First-principles data

Calculations on a sheet of Mo2Se3S with hybrid DFT (HSE06) (remark: doubtful) yield an EA of 3.48 eV.
With rev-vdW-DF2, we obtain for a 2D sheet of 1T-platinum diselenide (1L) an EA of 4.33 eV.
With HSE06@PBE, we obtain for a (11-20) slab of CdZnSSe in R3m (6.1-Å-thick slab) an EA of 3.81 eV.
In the lab, ZrO2 (phase not stated) shows an electron affinity of 2.5 eV. Calculations on a (100) slab of polar orthorhombic zirconium dioxide (10.6-Å-thick slab) with DFT-PBE yield an EA of 3.31 eV.
Calculations on a (110) slab of rock salt yttrium mononitride in Fm-3m (10.4-Å-thick slab) with vdW-DF-C09 yield an EA of 2.14 eV.
With HSE06@PBE, we obtain for a (001) slab of Ge2Si in C2/c (12.9 Å film with H-terminated surfaces) an EA of 3.33 eV.
With hybrid DFT (HSE06), we obtain for a 2D sheet of rhombohedral bismuth iodide (1L) an EA of 3.76 eV.
Calculations on a (11-20) slab of SnGe4Si in P3m1 (6.1 Å film with H-terminated surfaces) with DFT-PBEsol yield an EA of 3.45 eV.
In experiments on the (110) surface of GaSb (F-43m), the electron affinity is 4.06 eV (single crystal, (110) face, photoelectric threshold minus gap). With hybrid DFT (HSE06), we obtain for the (110) surface of zinc-blende GaSb in F-43m (4.4 Å film) an EA of 3.65 eV.
With DFT-PBEsol, we obtain for a neutral S vacancy (next to 2 Sn and 1 Zr) in a sheet of ZrSn2S6 (27-atom cell) an EA of 5.45 eV.
With DFT-PBE, we obtain for a (110) slab of antifluorite sodium selenide in Fm-3m (19.4-Å-thick slab) an EA of 2.70 eV.
In experiments on Al2O3 (phase not stated), the electron affinity is 1 eV. With DFT (LDA), we obtain for a (100) slab of θ-aluminum oxide in C2/m (11.6-Å-thick slab) an EA of 2.56 eV.
Calculations on a (010) slab of MgZnO2 in C2/m (7.6-Å-thick slab) with DFT (LDA) yield an EA of 4.50 eV.
With HSE06@PBE, we obtain for a (110) slab of ZrSSe in Imma (5.3-Å-thick slab) an EA of 4.11 eV.
When SiO2 (amorphous) is measured, the electron affinity is 0.9 eV (298 K). Calculations on the (101) surface of stishovite (SiO2) in P42/mnm (4.5 Å film) with PBE+D4 yield an EA of 2.09 eV.
Calculations on a (110) film of CdTe (about 9 Å thick, with S for the outermost Te) with DFT-PBEsol yield an EA of 4.67 eV.
Calculations on the (001) surface of rock-salt RbF in Fm-3m (8.6 Å film) with HSE06@PBE yield an EA of 0.72 eV.
As measured, MgO (rocksalt, Fm-3m) has an electron affinity of 0.85 eV (300 K). Calculations on a (001) slab of magnesia (MgO) (12.6-Å-thick slab) with DFT (r2SCAN) yield an EA of 1.12 eV.
Calculations on a (100) slab of Sr2HfTiO6 in I4/m (11.1-Å-thick slab) with DFT (LDA) yield an EA of 3.47 eV.
With DFT-PBE, we obtain for a (001)-oriented film of stannic oxide (SnO2) (approximately 8 Å thick) an EA of 5.95 eV.
Calculations on a 2D sheet of WMoTe3S with DFT-PBE (remark: doubtful) yield an EA of 3.97 eV.
With DFT-PBEsol, we obtain for a (010) slab of Ti2N2O in Cmc21 (6.0-Å-thick slab) an EA of 2.66 eV.
With DFT-PBE, we obtain for a (100) slab of TiWO5 in Pmn21 (3.8-Å-thick slab) an EA of 4.25 eV.
Calculations on a (010) slab of yttrium trifluoride (YF3) in Pnma (10.4-Å-thick slab) with SCAN yield an EA of 1.75 eV.